We ran r2SCAN+DMFT at 600 K with a fixed double counting, paramagnetic on C2Mn2Nb in P-3, no. 147 (double counting: fixed, bands: r2scan, kelvin: 600) and found that its paramagnet's gap by DMFT is 0.0 eV, its paramagnet's largest lasting local moment along one axis by DMFT is 0.84 μB and its largest instantaneous local moment along one axis by DMFT is 2.11 μB.
When K3TlSc2S6 in C2/m is calculated with HSE06, the computed band gap is 1.98 eV.